First-principles data

Compound & Space group & Theory & Alloy formation enthalpy from the R3m parent compounds ScInTe2 and ScInSe2 [meV/atom] \\
\hline
rhombohedral ordered ScInTe0.5Se1.5 & R3m & PBEsol & 1.742 \\